Au2 In1 Sc3 (space group #123)
functional: GGA-PBEsol
elastic stiffness constant C33: 111.9 GPa
elastic stiffness constant C44: 55.82 GPa
Poisson's ratio ν_H in the Hill approximation: 0.339
longitudinal wave speed c_L in a polycrystal: 4.021 km s⁻¹
speed of sound (shear waves, polycrystal): 1.986 km s⁻¹
Debye temperature from elastic constants: 245.2 K

Br1 Cu1 I1 Tl1 (space group #156)
functional: GGA-PBEsol
theoretical bandgap energy: 0.67 eV

FeGaAl (space group I4mm), at 4 GPa
functional: HSE
volume change: -2.291 %

Ag1 Eu1 Pt4 (space group #216)
functional: GGA-PBEsol
remark: not the ground state; doubtful
electronic density of states near the Fermi level (within about 0.2 eV): 1.928 states/eV per atom

O2 Rb1 Y1 (space group #166)
functional: GGA-PBEsol
conduction-band effective mass: 0.58 m₀

Ru1 Ti6 W5 (space group #71)
functional: LDA
remark: doubtful: it includes the strain energy of another functional's geometry
heat of formation: -0.07 eV/atom

Cu1 Mn3 Pt12 (space group #123)
functional: SevenNet-0 (machine-learned potential)
heat of formation: -0.27 eV/atom

Ge7 Si4 Sn3 (space group #160), R3m order with 14% unlike pairs
functional: BLYP
remark: doubtful: it includes the strain energy of another functional's geometry
heat of formation: 0.12 eV/atom

Mg6 O2 Os1 S6 (space group #139)
functional: GGA-PBEsol
net magnetic moment μ: 0.13 μB/atom

Zr4Ga2S (space group C2/m)
functional: PET-OMat-S (machine-learned potential)
compression modulus: 115 GPa

K2 Se1 Sn1 Te1 (space group #11)
functional: r²SCAN
lattice parameter a: 9.205 Å
b: 4.481 Å
c: 9.789 Å
density: 3.398 g/cm^3
average distance from each atom to its closest neighbor: 2.943 Å
angle β between the conventional lattice vectors a and c: 102.4 degrees

Mg1 Pb1 S2 (space group #156), at 4 GPa
functional: optB86b-vdW
theoretical bandgap energy: 0.94 eV

ordered Ga0.75Al0.25Sb0.25As0.75 (space group #156)
functional: GGA-PBEsol
elastic stiffness constant C44: 30.11 GPa
Poisson's ratio ν_H in the Hill approximation: 0.261
theoretical Vickers hardness (H_v, empirical model): 5.485 GPa
longitudinal wave speed c_L in a polycrystal: 4.740 km s⁻¹
speed of sound (shear waves, polycrystal): 2.695 km s⁻¹
Debye temperature from elastic constants: 308.4 K

Ga2 Ir3 Nb1 (space group #123), at 5 GPa
functional: GGA-PBEsol
remark: doubtful
speed of sound (shear waves, polycrystal): 2.783 km s⁻¹
Debye temperature from elastic constants: 384.0 K

Ca1 Nb2 O8 Sn1 (space group #119)
functional: HSE
cell volume per atom: 13.6 A^3/atom

Co2 Hf1 Sc2 Zr2 (space group #1), +1% uniaxial strain along [100]
functional: r²SCAN
longest center-to-vertex distance in the Zr coordination polyhedron: 2.786 Å
mean transverse strain ε_trans: -0.327 %

ordered Zr0.5Ti0.5C (space group #164)
functional: r²SCAN
heat of formation: -0.99 eV/atom

ordered SrSnSe0.5S1.5 (space group #139)
functional: r²SCAN
cell volume per atom: 26.9 A^3/atom

Ga2Al2BAs5 (space group P1), P1 order with 63% unlike pairs
functional: TASK
conduction-band effective mass: 0.32 m₀

K2 O6 Ta1 Zr1 (space group #225)
functional: SevenNet-l3i5 (machine-learned potential)
heat of formation: -2.55 eV/atom

Br1 Ir1 Te1 (space group #12)
functional: TPSS
conduction-band effective mass: 0.43 m₀

V2CrCo9 (space group P4/mmm)
functional: MACE-MPA-0 (machine-learned potential)
heat of formation: -0.09 eV/atom

Mo1 N1 (space group #194), +0.8% uniaxial strain along [1-100]
functional: r2SCAN+SOC
electronic density of states near the Fermi level (within about 0.2 eV): 0.361 states/eV per atom
E_strain: 1.035 meV/atom
axial stress under uniaxial loading (tensile positive): 4.195 GPa

Al3 Ti5 (space group #140)
functional: PET-OMat-S (machine-learned potential)
G_VRH: 40.17 GPa
Young's modulus E in the Hill approximation: 107.2 GPa
elastic stiffness constant C11: 203.4 GPa
elastic stiffness constant C12: 69.33 GPa
elastic stiffness constant C13: 66.15 GPa
elastic stiffness constant C33: 169.2 GPa